First-principles data

| Crystal | Symmetry | Functional | Wavelength of the reflectance dip [nm] | dip reflectance [%] |
|---|---|---|---|---|
| La3MgCu2 | P4/mmm | r²SCAN | 560 | 54 |
| hexagonal Sc3Pt2AuIn3 | P-62m, #189 | r²SCAN | 450 | 46 |
| tetragonal YPdAg2 | I4/mmm, #139 | r²SCAN | 440 | 45 |
| YScRhZn | F-43m | r²SCAN | 540 | 34 |
| YNi2 | Fd-3m | r²SCAN | 460 | 52 |
| IrGa3 | Imm2 | r²SCAN | 400 | 51 |
| La4Pt2Au | I41/amd | r²SCAN | 390 | 24 |
| La8RuRh2 | C2/m | r²SCAN | 400 | 47 |